DFT results

With harmonic transition-state theory on rev-vdW-DF2, we obtain for the surface reaction MoO2Br2_ad → MoO2Br_ad + Br_ad on Si-terminated Mo3Si(110) in the presence of 5.9 coadsorbed I per nm² (supercell area of 1.35 nm²) (remark: this method missed its lab check on clean surfaces' barriers; the barrier may be far too high, as the path may not begin at the reactant's lowest pose; the layer rearranges into a higher form than its reference, and a lower one may exist; only an estimate, as no saddle converged; may be too fast, as any rise to the separated fragments isn't counted) a log10 of the probability of reaction per impinging gas molecule at 300 °C, provided the layer does not block it of -4.1.

With DFT-r2SCAN, we obtain for an In atom (bonded to 6 O at 2.12 to 2.27 Å) in amorphous In-Zn mixed oxide with a molar In-to-Zn ratio of 5:1 (undefected host, quenched structure no. 3) (remark: such values missed their lab check, which had only other elements; a learned potential made the glass) a ¹¹⁵In NMR quadrupolar coupling parameter C_Q of 200 MHz and an EFG tensor asymmetry of 0.85.

With rev-vdW-DF2, we obtain for the reaction Co(acac)2(g) + (CH3)3CNH2(g) → Co(s) + 2 OCHCHCO(g) + CHCNH2(g) + 3 C2H6(g) (acac: acetylacetonate) (remark: this method missed its lab check, putting depositions too far uphill) a reaction energy (electronic) of 5.23 eV, a reaction Gibbs energy at 200 °C with all gaseous species at partial pressures of 1 bar of 1.53 eV, a reaction Gibbs energy at 300 °C with all gaseous species at partial pressures of 1 bar of 0.84 eV and a reaction Gibbs energy at 400 °C with all gaseous species at partial pressures of 1 bar of 0.16 eV.

With HSE06 on r²SCAN geometries, we obtain for a Zn atom (bonded to 4 O at 1.95 to 2.05 Å) in amorphous In-Ga-Zn-O (In:Ga:Zn = 1:1:2) (undefected host, quenched structure no. 8) (remark: such values missed their lab check; a learned potential made the glass) a C_Q (e²qQ/h) of ⁶⁷Zn of -21.2 MHz.

With DFT-r2SCAN, we obtain for an In atom (bonded to 5 O; 2.80 Å from the defect) at an O vacancy (charge +2; the missing O was bonded to 3 In and 1 Ga; nearest metals In at 2.3 Å, Ga at 2.4 Å, In at 2.6 Å, In at 2.8 Å and In at 3.8 Å) in amorphous In-Ga mixed oxide with a molar In-to-Ga ratio of 1:1 (remark: not checked against measurements; a learned potential made the glass; without the cell's charged background, about 0.2 eV higher per unit of positive charge; with the core hole its sign may differ) an initial-state In 1s core-level shift (CLS) from the mean In binding energy in the defect-free film of 0.53 eV and an initial-state In 1s core-level binding energy shift relative to the same atom in the defect-free structure of 0.29 eV.

With DFT-r2SCAN, we obtain for an In atom (bonded to 5 O; 3.37 Å from the defect) at interstitial H (charge -1; as a hydroxyl; nearest metals Zn at 2.5 Å, Zn at 2.5 Å, In at 2.7 Å, Ga at 2.7 Å and Zn at 3.2 Å) in amorphous In-Ga-Zn-O (In:Ga:Zn = 2:1:3) (remark: not checked against measurements; a learned potential made the glass; it may ionize in a larger cell; metals trap two of the electrons, and in HSE06 such forms are almost never as stable as charge +1; without the cell's charged background, about 0.2 eV higher per unit of positive charge; with the core hole its sign may differ) an initial-state In 1s core-level shift (CLS) from the mean In binding energy in the defect-free film of -0.01 eV and an initial-state In 1s core-level binding energy shift relative to the same atom in the defect-free structure of -0.25 eV.

Calculations on the etch step (*N)2(*NH)Si(NH2) + HF(g) + H2O(g) → (*N)2(*NH)SiF + H2O(g) + NH3(g) (HF replacing NH2, with H2O as the proton's relay) on β-Si3N4(0001) surface with 6.0 NH2 and 6.0 NH groups per nm² (1.50 nm² supercell) with r²SCAN+rVV10 (remark: this method missed its lab check on barriers; a lower path may exist) yield an activation energy from the adsorbed state of 1.19 eV, a transition-state energy relative to the separated reactants of -0.32 eV and a reverse barrier from the adsorbed products of 1.63 eV.

Calculations on H_i defect in amorphous In-W oxide, cation ratio In:W = 5:1 (E_F = E_CBM, μ = ½E(H2)) with DFT-r2SCAN (remark: a learned potential made the glass; not checked against measurements; single trapped electrons weren't searched, and may be lower in hybrids) yield a site-to-site variation (standard deviation) of ΔH_f for the defect with charge +1 of 0.22 eV, a site-to-site variation (standard deviation) of ΔH_f for the defect with charge -1 of 0.28 eV and a site-to-site standard deviation of the defect formation energy (q = -1, hydride only for q = -1) of 0.27 eV.